Simulation summary

crystal, space group, theory, remark, net spin moment [μB per atom], experimental value
orthorhombic Ge2TaSe4, No. 55, r²SCAN+rVV10, -, 0.00, -
monoclinic V2AlO5, No. 15, r²SCAN+U, -, 0.00, -
trigonal Cr3Pt3Tb2Te6, No. 164, r2SCAN, 4f moments left out; the magnetic order is undecided, 0.33, -
tetragonal ZnHfSr2, No. 129, r2SCAN, -, 0.04, -
monoclinic Se2S, No. 5, r²SCAN+rVV10, -, 0.00, -
CuAl2-type Fe2B, -, r2SCAN, -, 1.55, saturation moment per atom 1.27 μB (CuAl2 type)
triclinic Mn2LaCa3Ge2O12, No. 2, r2SCAN, -, 0.35, -
triclinic HfAl2Te5, No. 2, r²SCAN+rVV10, -, 0.00, -